Calculated properties

crystal, symmetry, system, theory, remark, result
La_Ti substitutional defect in amorphous Ti47N33O20, -, mean over sites, PBEsol on r²SCAN geometries, not checked against measurements; a learned potential made the glass, "formation energy of the substitutional atom, bulk La and Ti references 2.09 eV"
HZO (HfZrO4), "Pc, No. 7", "Ti(Hf)-Y(Hf) complex, polar orthorhombic phase, Hf and Zr in alternate (001) planes, charge 0, spin 1/2, about C1 symmetry, nucleus: Ti with 7 O at 1.87 to 2.35 Å, part of the defect, 2.14 Å from the atom with the most spin", r²SCAN on HSE06 geometries, "transition-metal guests' couplings missed their lab check; a lower, rearranged state exists; much of the isotropic part may be the PAW potential's error; the orbital term is left out, and may be large; in a test radical the isotropic part was over 25% off the all-electron value", isotropic hyperfine parameter a for ⁴⁷Ti 5.43 MHz
zinc-blende gallium(III) phosphide, -, "point defect Pd(Ga), net spin 1 μB at charge -2 and 0 μB at charge -3", HSE06 + one-dimensional multiphonon theory, "such values missed their lab check badly, and real capture can be far faster", "direct nonradiative multiphonon electron capture cross section at T = 300 K, initial charge state -2 1.7e-18 cm²; direct nonradiative multiphonon electron capture cross section at T = 150 K, initial charge state -2 1.9e-19 cm²; direct nonradiative multiphonon electron capture cross section at T = 450 K, initial charge state -2 4.2e-18 cm²; electron trapping coefficient at 300 K via direct multiphonon emission, trap charge state -2 prior to capture 3.2e-11 cm³/s; thermal activation energy of σn near 300 K, electron capture at q = -2 0.07 eV"
Si, P63/mmc, "cleavage on the (10-10) plane, hexagonal-diamond structure, cut between atomic planes 2.21 Å apart", r²SCAN, on a k-mesh that may miss the band edges, calculated energy gap Eg with the separation across the cleavage plane rigidly increased by 0.15 Å 0.55 eV; calculated energy gap Eg with the separation across the cleavage plane rigidly increased by 0.3 Å 0.42 eV; calculated energy gap Eg with the separation across the cleavage plane rigidly increased by 0.45 Å 0.25 eV; calculated energy gap Eg with the separation across the cleavage plane rigidly increased by 0.6 Å 0.06 eV; calculated energy gap Eg with the separation across the cleavage plane rigidly increased by 0.8 Å 0.00 eV; calculated energy gap Eg with the separation across the cleavage plane rigidly increased by 1.05 Å 0.00 eV
interstitial H near the interface of Si3N4 on Si(001), -, "0.4 Å into the amorphous Si3N4 from interface 1, bonded to 1 N at charge +1, bonded to 1 Si at charge -1, Fermi level at the VBM of Si, against H2 molecules", r²SCAN, one site in one model; not checked against measurements, defect formation energy in charge state -1 1.35 eV
"In_4/SiO2(101) (α-cristobalite, 2.4 OSiMe3 nm⁻², 2.4 OH nm⁻²)", -, "lowest form found, unreacted with the surface", rev-vdW-DF2, the same calculation in r2SCAN+rVV10 missed its lab check; an atom lies within the surface; may include a change of the surface itself; includes the cost of raising sunken adatoms to the surface, "Eb/n relative to isolated adatoms (positive = attractive) 0.80 eV; single-atom removal energy, referenced to an isolated adatom on the surface 1.39 eV"
InGaZnO4 (amorphous), -, "O atom (bonded to 2 In, 1 Ga and 1 Zn; 3.18 Å from the defect) at an O vacancy (charge +2; the missing O was bonded to 2 In and 2 Ga; nearest metals In at 2.2 Å, Ga at 2.3 Å, Ga at 2.4 Å, In at 2.7 Å and Ga at 3.3 Å)", HSE06 on r²SCAN geometries, such values missed their lab check; a learned potential made the glass, ¹⁷O QCC (C_Q) 2.30 MHz
a-In–Ga–Zn–O with cation ratio In:Ga:Zn = 4:1:1, -, "O atom (bonded to 2 In, 1 Ga and 1 Zn; 2.55 Å from the defect) at an O vacancy (charge +2; the missing O was bonded to 4 In; nearest metals In at 2.0 Å, In at 2.6 Å, In at 2.6 Å, In at 2.7 Å and In at 3.6 Å)", r²SCAN, such values missed their lab check; a learned potential made the glass; includes a lasting rearrangement of the glass, ¹⁷O QCC (C_Q) -1.72 MHz; EFG asymmetry parameter η 0.76
monoclinic ZrO2, P21/c, "La on Zr's site next to Ti on Zr's site, charge -2, spin 1/2, about C1 symmetry, nucleus: La with 7 O at 2.27 to 2.48 Å, part of the defect, 3.8 Å from the atom with the most spin", r²SCAN on HSE06 geometries, -, spin density integrated over the atom's Voronoi cell 0.002 electrons
N diffusion along the Σ11 (113)[1-10] symmetric tilt grain boundary in fcc Au, -, -, RPBE, the same calculation in r2SCAN missed its lab check, substitutional N energy relative to the most stable N site there 0.07 eV; interstitial nitrogen energy relative to the most stable nitrogen state there 0.00 eV
rhodium metal (Rh), "Fm-3m, No. 225", "cleavage fracture on a (111) plane decorated with Ru_Rh substitutional defects, 4.0 Ru per nm² or 1 per 4 primitive cells of the plane, neutral cell, cut between atomic planes 2.19 Å apart", PBEsol on rescaled r²SCAN geometries, the same calculation in r2SCAN missed its lab check; may be of another magnetic state, "change in relaxed cleavage energy per ruthenium atom (energy of segregation from the crystal to the cleaved surface, negative means embrittlement) 0.26 eV; change in relaxed work of separation ΔW_sep/W_sep,0 relative to the pure crystal 3.4 %"
"α-Al2O3 (0001) (hydroxylated, bridging OH: 15.3 nm⁻²)", -, "surface O atom (bonded to H and Al, and to Ta of the adsorbate; donating 2 H bonds to O; 0.3 Å above the adsorbate-free surface's top heavy atom) beside intact adsorbed Ta(OEt)5, coverage 0.73 per nm²", PBEsol ΔSCF on r²SCAN+rVV10 geometries, "its lab check passed, but had no case like this", "O 1s core-level binding energy (CLBE, from the surface's pre-adsorption vacuum level, aligned to one measured peak) 536.02 eV; XPS chemical shift of O 1s from the substrate component 1.68 eV"
the gas-phase protolysis ReCl5 + HN(CH3)2 → Re(N(CH3)2)Cl4 + HCl, -, -, transition-state theory with Eckart tunneling on ωB97M-V//ωB97X-D3(BJ), this method missed its lab check on rates; strong spin-orbit coupling is left out, log10 k_HPL at 100 °C (k in cm³/molecule/s) -16.1; log10 k_HPL at 200 °C (k in cm³/molecule/s) -15.8; log10 k_HPL at 300 °C (k in cm³/molecule/s) -15.5; log10 k_HPL at 400 °C (k in cm³/molecule/s) -15.3
gas-phase ligand-exchange reaction ZrCl4 + In(CH3)3 → Zr(CH3)Cl3 + In(CH3)2Cl, -, -, ωB97M-V//ωB97X-D3(BJ), not checked against measurements, molar reaction enthalpy ΔrH at T = 298 K 21.4 kJ/mol; molar Gibbs energy change on reaction at 100 °C and a pressure of 1 bar 17.8 kJ/mol; molar Gibbs energy change on reaction at 200 °C and a pressure of 1 bar 16.4 kJ/mol; molar Gibbs energy change on reaction at 300 °C and a pressure of 1 bar 14.9 kJ/mol; molar Gibbs energy change on reaction at 400 °C and a pressure of 1 bar 13.4 kJ/mol
t-phase ZrO2 (space group P42/nmc) with 6.25 cation% Ge and 6.25 cation% Sn, -, "stress-free, one quasi-random Zr28Ge2Sn2O64 cell", GGA-PBEsol, "not checked against measurements; the cell is held, and may deform if free", direction-averaged optical permittivity 5.47
zinc(II) oxide (ZnO), "P6_3mc, No. 186", "wurtzite structure, in uniaxial strain normal to (11-20), lateral lattice held", r²SCAN, -, relative change in volume ΔV/V0 under 1.2% tensile strain 1.2 %; relative change in volume ΔV/V0 under 3% tensile strain 3.0 %; relative change in volume ΔV/V0 under 6% tensile strain 6.0 %; relative change in volume ΔV/V0 under 9% tensile strain 9.0 %; relative change in volume ΔV/V0 under 12% tensile strain 12.0 %; relative change in volume ΔV/V0 under 15% tensile strain 15.0 %